First-principles data

[NbO(C6H4O2)(OH)2(H2O)]− in water, octahedral, singlet, ligand bound by 2 phenolic O; ligand, in any protonation state: catecholate
functional: B3LYP-D4/C-PCM with 12 explicit outer waters
mean bond length from Nb to the ligand's phenolic O: 2.071 Å
mean bond length from Nb to oxo: 1.766 Å
mean bond length from Nb to hydroxide: 1.971 Å
mean bond length from Nb to water: 2.439 Å
number of hydrogen bonds donated to the outer waters: 4
number of hydrogen bonds accepted from the outer waters: 8